According to rev-vdW-DF2, a sheet of WMoTe4 [Pmma] (1 layer) has a calculated minimum vertical band gap of 1.111 eV.